First-principles data

crystal	symmetry	functional	net magnetic moment [μB per atom]
monoclinic C₂CeCsO₆	C2/c	r2SCAN+U	0.10